DFT results

Calculations on a Ti2Ga3(100) slab in P4/m, #83 (t_film = 15.5 Å) with DFT (PBEsol) yield a WF of 4.13 eV.
Calculations on a Hg2ZnS3(010) slab in Cmc21, #36 (t_film = 3.5 Å) with hybrid DFT (HSE06) yield a calculated band gap E_g of 2.31 eV.
Calculations on H incorporated on the N sublattice (HN) in MoN in P63/mmc, #194 (substituted fraction x = 1/16) with DFT (r2SCAN) yield a density of states within about 0.4 eV of the Fermi energy of 0.378 states/eV per atom.
Calculations on Mg substituting for Ag (10-fold site) in Ba5Ag3 in Fmmm (1 in 12) with MACE-MPA-0 (machine-learned potential) yield a ΔE_sub of 0.39 eV.
Calculations on Y3CTe in Cmcm with PET-MAD-S 1.6 (machine-learned potential) yield an enthalpy of formation of -0.94 eV atom⁻¹.
With HISS+SOC, we obtain for a SrSn2As2(11-20) slab in R-3m, #166 (t_film = 6.3 Å) a calculated lowest direct band-gap energy E_dir of 1.339 eV.
Calculations on Hf3TiS8 in R-3m with rVV10 yield an enthalpy of formation of -1.61 eV atom⁻¹.
With DFT (PBEsol), we obtain for a Hf2ZrN(100) slab in Cmmm, #65 (t_film = 7.2 Å) a density of states within about 0.2 eV of the Fermi energy of 0.918 states/eV per atom.
With hybrid DFT (HSE06), we obtain for K3RbAl4As4O2 in P1 a mass density of 3.287 g/cm^3, a mean nearest-neighbour distance of 2.358 angstrom, a length of lattice vector a of 6.138 angstrom, a unit cell dimension b of 7.492 angstrom, a lattice constant c of 8.010 angstrom and a mean Rb–neighbor distance (12 nearest neighbors) of 3.486 angstrom.
Calculations on a neutral In-site vacancy (VIn) in Mg6ZnIn2 in P-62m, #189 (27-atom supercell, elemental reference states) with PET-OMat-S (machine-learned potential) yield a formation energy E_f of 1.01 eV.
Calculations on a LiBa2AgP2(11-20) slab in P-6m2, #187 (t_film = 11.1 Å) with WC yield an electron affinity of 2.73 eV.
Calculations on the (111) surface of RhIn2 in Fm-3m (10.9 Å film) with DFT-LDA yield a WF of 4.36 eV.
With SevenNet-0 (machine-learned potential), we obtain for Hf3TiCr2Si4 in Amm2, #38 a Debye temperature from elastic constants of 352.9 K.
Calculations on Sr5Ca2 in C2/m, #12 with hybrid DFT (HSE06) yield a density of states within about 0.4 eV of the Fermi energy of 0.996 states/eV per atom.
With HISS+SOC, we obtain for In5GaSb6 in C2, #5 a calculated band gap E_g of 0.31 eV.
With HLE17, we obtain for an Y4AgZn(110) slab in P4/mmm, #123 (t_film = 7.5 Å) a WF of 3.14 eV.
Calculations on Au substituting for Ir (site 2 of 4) in Nb2Ir9Rh in P4/mmm (11.1% Au) with r²SCAN+rVV10 yield a density of states within about 0.4 eV of the Fermi energy of 0.820 states/eV per atom.
With r²SCAN+SOC, we obtain for Si4C in Imm2, #44 a density of states within about 0.4 eV of the Fermi energy of 0.054 states/eV per atom.
Calculations on a neutral Zr-site vacancy (VZr) (site 2 of 3) in Zr3TiAs4 in P3m1, #156 (32-atom supercell, elemental reference states) with MACE-MPA-0 (machine-learned potential) yield a formation energy E_f of 2.64 eV.
Calculations on a neutral Pd-site vacancy (VPd) in Hf2MoPd in Fm-3m, #225 (32-atom supercell, elemental reference states) with AM05 (remark: doubtful: it includes the strain energy of another functional's geometry) yield a formation energy E_f of 3.45 eV.
With hybrid DFT (HSE06), we obtain for a Sr2RuH6(110) slab in Fm-3m, #225 (t_film = 5.3 Å) a vertical distance between the film's topmost and bottommost nuclei of 4.686 angstrom and a minimum atomic pair distance r_min of 1.709 angstrom.
With MS-PBEl, we obtain for Zn incorporated on the Cu sublattice (ZnCu) (site 2 of 5) in SrZrCu10 in Pmmm, #47 (substituted fraction x = 1/20) a density of states within about 0.4 eV of the Fermi energy of 0.529 states/eV per atom.
Calculations on a nanosheet of Bi2Sb2Ga2Te9 in C2/m, #12 (2-layer) with SG4 yield a valence band maximum below the vacuum level of 4.69 eV.
With DFT (PBEsol), we obtain for a EuAl2Ge2(11-20) slab in P-3m1, #164 (t_film = 8.4 Å) a mean nearest-neighbour distance of 2.609 angstrom, a vertical distance between the film's topmost and bottommost nuclei of 6.667 angstrom and a minimum atomic pair distance r_min of 2.487 angstrom.
With DFT (r2SCAN), we obtain for AgCu4 in P4/mmm, #123 an atomic volume of 12.6 Å³/atom.
With hybrid DFT (HSE06), we obtain for CdZn2STeSe in I212121, #24 a mean Se–neighbor distance (4 nearest neighbors) of 2.593 angstrom.
With DFT-LDA, we obtain for a SrMgAu2Ga2(10-10) slab in P-3m1, #164 (t_film = 3.9 Å) a WF of 3.98 eV.
Calculations on Hf2Zr5TaON7 in P1, #1 (close dopant pair) with DFT (PBEsol) (remark: doubtful: the reference from which the result counts may be unsound) yield an E_int of the pair (< 0 for attraction) of 0.260 eV.
Calculations on the (010) surface of AgCuNiSn in P21/m (8.6 Å film) with hybrid DFT (HSE06) yield a WF of 4.59 eV.
Calculations on a VW2CN2(11-20) slab in P-6m2, #187 (t_film = 4.3 Å) with hybrid DFT (HSE06) (remark: doubtful: it includes the strain energy of another functional's geometry) yield a surface energy γ of 3.64 J/m².
With hybrid DFT (HSE06), we obtain for a Sn2Ge3SeTe4(100) slab in Imm2, #44 (t_film = 4.2 Å) an electron affinity of 3.89 eV.
With DFT (PBEsol), we obtain for the (001) surface of Pd2Ge3 in Pnma (6.3 Å film) a surface energy γ of 1.12 J/m².